{"compound": "tetragonal Sr2ZrHfO6", "space_group": "P4mm", "method": "HSE06@PBE", "calculated lowest direct bandgap [eV]": 5.728}
{"compound": "orthorhombic CsCdClI2", "space_group": "Pmmm", "system": "ε_biax = +1% in the (010) plane", "method": "DFT-PBE", "remark": "doubtful", "hole eff. mass (directional harmonic avg.) [m0]": 0.653}